First-principles data

DFT-r2SCAN predicts that Sr₁₅HgW₈O₄₀ (space group P1, #1) has a magnetization M of 0.00 Bohr magnetons per atom.